Relaxed structures from a DFT study of the reaction Al(N(CH3)2)3* → Al(N(CH3)2)2* + N(CH3)2* on Al/Ni-terminated NiAl(110) precovered with 8.5 CO per nm²

They can include metastable forms and reference structures, such as a clean host or a free molecule. Learned potentials proposed many of the starting structures, and made any amorphous part.

A slab (Al56C14Ni56O14), relaxed in rev-vdW-DF2 with the first 56 atoms held:
140
Lattice="14.112 0 0 -4.704 11.6418 0 0 0 27.5" pbc="T T F"
Ni 0 0 6
Ni 7.056 0 6
Al 4.704 0.832 6
Al 11.76 0.832 6
Ni 2.352 1.663 6
Ni 9.408 1.663 6
Al 0 2.495 6
Al 7.056 2.495 6
Ni 4.704 3.326 6
Ni 11.76 3.326 6
Al 2.352 4.158 6
Al 9.408 4.158 6
Ni 0 4.989 6
Ni 7.056 4.989 6
Al -2.352 5.821 6
Al 4.704 5.821 6
Ni 2.352 6.652 6
Ni 9.408 6.652 6
Al 0 7.484 6
Al 7.056 7.484 6
Ni -2.352 8.316 6
Ni 4.704 8.316 6
Al 2.352 9.147 6
Al 9.408 9.147 6
Ni 0 9.979 6
Ni 7.056 9.979 6
Al -2.352 10.81 6
Al 4.704 10.81 6
Ni 3.528 0 8.037
Ni 10.584 0 8.037
Al 1.176 0.832 8.037
Al 8.232 0.832 8.037
Ni 5.88 1.663 8.037
Ni 12.936 1.663 8.037
Al 3.528 2.495 8.037
Al 10.584 2.495 8.037
Ni 1.176 3.326 8.037
Ni 8.232 3.326 8.037
Al -1.176 4.158 8.037
Al 5.88 4.158 8.037
Ni 3.528 4.989 8.037
Ni 10.584 4.989 8.037
Al 1.176 5.821 8.037
Al 8.232 5.821 8.037
Ni -1.176 6.652 8.037
Ni 5.88 6.652 8.037
Al 3.528 7.484 8.037
Al 10.584 7.484 8.037
Ni 1.176 8.316 8.037
Ni 8.232 8.316 8.037
Al -1.176 9.147 8.037
Al 5.88 9.147 8.037
Ni -3.528 9.979 8.037
Ni 3.528 9.979 8.037
Al 1.176 10.81 8.037
Al 8.232 10.81 8.037
Ni -0.002 0.004 10.03
Ni 9.41 1.661 10.03
Ni 4.704 3.325 10.037
Ni -0.001 4.991 10.042
Ni 9.408 6.653 10.031
Ni 4.706 8.313 10.034
Ni 0 9.978 10.031
Ni 7.056 0.002 10.095
Al 4.702 0.832 10.082
Al 11.759 0.832 10.083
Ni 2.349 1.663 10.093
Al -0.003 2.496 10.082
Al 7.057 2.497 10.082
Ni 11.755 3.325 10.091
Al 2.352 4.159 10.081
Al 9.406 4.158 10.084
Ni 7.057 4.991 10.092
Al 4.704 5.821 10.082
Al 11.758 5.821 10.081
Ni 2.354 6.655 10.091
Al 0.001 7.485 10.082
Al 7.057 7.487 10.082
Ni -2.352 8.316 10.094
Al 2.352 9.149 10.083
Al 9.409 9.149 10.084
Ni 7.057 9.98 10.094
Al -2.353 10.811 10.084
Al 4.703 10.81 10.083
Al 1.14 0.809 12.069
Al 8.263 0.861 12.068
Al 3.556 2.519 12.067
Al 10.547 2.474 12.069
Al 5.846 4.141 12.066
Al -1.15 4.177 12.066
Al 1.147 5.802 12.066
Al 8.262 5.851 12.066
Al 3.558 7.511 12.068
Al 10.552 7.459 12.067
Al 5.845 9.131 12.067
Al -1.141 9.169 12.068
Al 1.138 10.791 12.067
Al 8.267 10.835 12.068
Ni 3.493 0.044 12.222
Ni 5.906 1.628 12.215
Ni 12.905 1.7 12.222
Ni 1.199 3.292 12.214
Ni 8.197 3.376 12.223
Ni 10.607 4.949 12.22
Ni 3.501 5.031 12.218
Ni 5.905 6.623 12.216
Ni -1.202 6.686 12.213
Ni 1.204 8.28 12.221
Ni 8.202 8.362 12.219
Ni -3.493 9.934 12.223
Ni 3.493 10.026 12.22
Ni 5.907 11.606 12.22
C 3.375 0.215 13.981
C 6.019 1.463 13.975
C 12.792 1.862 13.982
C 1.304 3.145 13.976
C 8.063 3.554 13.98
C 10.713 4.787 13.981
C 3.398 5.185 13.979
C 6.02 6.472 13.977
C -1.305 6.826 13.976
C 1.317 8.114 13.981
C 8.094 8.532 13.979
C -3.364 9.753 13.98
C 3.378 10.189 13.98
C 6.019 11.438 13.979
O 3.292 0.327 15.127
O 6.093 1.357 15.122
O 12.713 1.966 15.129
O 1.37 3.053 15.125
O 7.975 3.671 15.126
O 10.776 4.685 15.129
O 3.334 5.282 15.128
O 6.096 6.378 15.126
O -1.37 6.913 15.125
O 1.396 8.007 15.128
O 8.029 8.639 15.127
O -3.274 9.636 15.125
O 3.301 10.293 15.127
O 6.093 11.329 15.126
